Calculated properties

According to ωB97X-D3(BJ), the transition state of the gas-phase ligand exchange Ti(CH3)2Cp2 + AlH3 → TiH(CH3)2Cp + AlH2Cp (singlet PES, step 1/2) has an imaginary frequency ν‡ (absolute value) of 201 cm-1, an additional inter-reactant Ti–Al bond distance of 3.23 Å, a Mayer bond order of the additional Ti–Al bond between the two reactants of 0.15, an additional inter-reactant H–Al bond distance of 2.11 Å, a Mayer bond order of the additional H–Al bond between the two reactants of 0.12 and a q_Hirshfeld (first reactant fragment) of 0.14 e.

When Co (hcp, P63/mmc) is measured, the work function is 5 eV. At the LDA on rescaled PBEsol geometries level, a Co(20-23) slab (space group P6₃/mmc) (unreconstructed stepped surface, (10-11) terraces with closely spaced top two planes, PBEsol minimum-energy edge termination with 7-fold coordinated Co as its least coordinated atom) (remark: not checked against measurements) shows a work function Φ of 5.05 eV.

According to DD-RSH-CAM, tungsten on the arsenic site in monoclinic As₂Se₃ (4e Wyckoff site, 3 Se neighbours, mean distance 2.43 Å) (remark: a lower state may be missing; spin-orbit coupling matters here, and is left out; less sure for a partly filled d or f shell) has an E(+2/+1) - E_VBM of 0.57 eV, an E_CBM - E(+2/+1) of 1.59 eV, an E(+1/0) - E_VBM of 0.87 eV, an E_CBM - E(+1/0) of 1.29 eV, an E(0/-1) - E_VBM of 1.50 eV and an E_CBM - E(0/-1) of 0.65 eV.

At the ωB97M-V//ωB97X-D3(BJ) level, the post-reaction complex of the ligand exchange GaH(C₂H₅)₂ + BH₃ → GaH₂(C₂H₅) + BH₂CH₂CH₃ in the gas phase (multiplicity = 1) (remark: not checked against measurements) shows an enthalpy relative to the separated reactants at 298 K of -146.0 kJ mol⁻¹.

According to r²SCAN, interstitial O at the (11-21)[1-100] symmetric tilt grain boundary in hcp Ti (1 O atom per 0.25 nm² of GB, loaded normal to the GB at 0 K, lateral dimensions fixed, 36-site bicrystal, minimum width 5.1 Å, GB spacing 13 Å, strain relative to the clean bicrystal length, tension positive) (remark: a lower structure of the boundary may exist; the cell's two boundaries interact; the boundary hardly binds this guest, so it's unlikely to reach this coverage; not fully relaxed; a rearranged structure's, as it has already given way in part) has a normal stress at 30.75% strain of 11.4 GPa, a normal stress at 31.5% strain of 12.4 GPa and a normal stress at 33% strain of 12.5 GPa.

At the r2SCAN on HSE06 geometries level, the complex formed by gallium on the aluminum site and yttrium on the aluminum site in sapphire (Al₂O₃) (charge +1, spin 1/2, about C1 symmetry, nucleus: Al with 6 O at 1.83 to 1.95 Å, 1.93 Å from the atom with the most spin) (remark: the isotropic part lacks core polarization) shows a ²⁷Al isotropic hyperfine coupling constant of -15.2 MHz and a ²⁷Al anisotropic hyperfine constant b (A∥ = a + 2b) of 0.96 MHz.

At the RPBE//r2SCAN+rVV10 level, the reaction Zr* + 4 F* + Sn(acac)2(g) → Zr vacancy + ZrF3(acac)(g) + SnF(acac)(g) at a top Zr atom (originally bonded to 6 F; already out on the surface, 6.4 Å from its lattice site) on ZrO₂(-111) (monoclinic, fluorinated surface, 18.0 F/nm²) (on a reconstructed surface, cell area 1.33 nm²) (remark: r2SCAN+rVV10 missed its lab check on which materials etch; the surface has many rebuilt forms, and lower ones may exist; the surface is metastable, as it has a lower form) shows a net reaction energy per atom removed of 0.44 eV.

According to GGA-PBEsol, the band of the Ge-H stretch of GeH bonded to three Si (2 modes per cell) at the reacting site before the step H* + H* → H2(g) (at two neighbouring top atoms (Ge-H and Ge-H)) on hydrogen-covered silicon (111) (simulation cell of 1.2 nm²) (remark: not checked against measurements; rough, from few k-points) has a sum of the two in-plane components of the infrared intensity per cell of 0.0 km/mol.

According to DD-r2SCAN, carbon on the oxygen site in monoclinic O₂Zr (O site in a shell of 3 Zr, mean radius 2.09 Å, charge states +2 and +1 with net moments of 2 μB and 1 μB respectively, the +2 state being metastable) (remark: one charge is never the lowest (negative U); such barriers missed their lab check, and real ones can be far lower) has an electron capture barrier Eb (classical, CCD, initial charge state q = +2) of 1.06 eV and a Marcus barrier for electron capture in charge state +2 of 0.83 eV.

According to ωB97X-D3(BJ), the gas-phase formation of B(CH₃)₂(NHNH₂) and CH₄ from B(CH₃)₃ and N₂H₄ by protonolysis has a B–C interatomic distance for the bond that reacts in the first reactant of 1.58 Å, a B-C Mayer BO (reacting bond, reactant 1) of 1.19, an atomic charge of B in the first reactant from Hirshfeld population analysis of 0.20 e, a length of the reacting H–N bond in the second reactant of 1.02 Å and a Mayer bond index for the H-N bond that reacts in the second reactant of 0.99.

At the r2SCAN on HSE06 geometries level, the complex formed by boron on the silicon site and magnesium on the silicon site in 4H-CSi (space group P6₃mc) (4H polytype, charge -2, spin 1/2, on the quasi-cubic site of Si and the quasi-cubic site of Si, about C1 symmetry, nucleus: Mg with 4 C at 2.07 to 2.20 Å, part of the defect, 2.2 Å from the atom with the most spin) (remark: the isotropic part lacks core polarization) shows a ²⁵Mg isotropic hyperfine coupling constant of -0.74 MHz and an axial component b of the ²⁵Mg hyperfine tensor (A∥ = A_iso + 2b) of -3.44 MHz.

According to DD-r2SCAN, N on O's site next to interstitial H in β-Ga2O3 (space group C2/m) (on the O site with 3 Ga neighbours at a mean 1.87 Å, net spin 1 μB at charge +1 and 0 μB at charge 0, in a metastable form at charge +1) (remark: one charge is never the lowest (negative U); such values missed their lab check) has an effective harmonic phonon energy of the q = +1 potential energy curve in the +1/0 configuration coordinate diagram of 30 meV, a Franck–Condon shift dFC in charge state 0, from the geometry of charge state +1 of 1.95 eV, a Huang-Rhys parameter for charge state 0, from the relaxed geometry of charge state +1 of 43, an effective harmonic phonon energy of the q = 0 potential energy curve in the +1/0 configuration coordinate diagram of 41 meV and an emission FWHM at 0 K for electron capture in charge state +1 of 0.62 eV.

At the RPBE on r2SCAN geometries level, vacancy-mediated migration of manganese in CMo₂ (space group Pbcn) (Mo-site substitution plus Mo vacancy, a < c < b cell convention) (remark: not checked against measurements; a lower path may be missing; activation energies built on it missed their lab check) shows a migration energy along [100] of 2.58 eV, an upper bound on Em for in-plane migration in (010) of 2.72 eV, an upper bound on the migration barrier for three-dimensional diffusion of 2.72 eV and a highest saddle-point energy for solute jumps, relative to the most stable solute–vacancy pair of 1.82 eV.

At the rev-vdW-DF2 level, Al–Cl scission in adsorbed Al(CH₃CH(CH₂)CH₃)3Cl yielding surface-bound Al(CH₃CH(CH₂)CH₃)3 and Cl fragments on Al/Ir-terminated IrAl(110) (remark: the saddle has no imaginary mode on a rigid slab; the barrier may be too low, as DFT didn't follow the whole path) shows a dTS(Al-Cl), breaking bond of 4.65 Å, a net Bader charge of the adsorbate at the transition state of -0.61 e and a ZPVE correction to the forward barrier height of -0.09 eV.

According to RPBE, Al₃Nb (space group I4/mmm) (D0₂₂, equal biaxial tensile strain within the (110) plane, zero stress along the plane normal) has a true stress averaged over the two in-plane directions at ε_biax = 12% of 20.2 GPa.

At the RPBE on r2SCAN geometries level, vacancy-mediated migration of platinum in AlSc (space group Pm-3m) (replacing aluminum, with an aluminum-site vacancy as its partner) (remark: not checked against measurements) shows a solute–vacancy binding energy (positive = attractive) of 0.32 eV.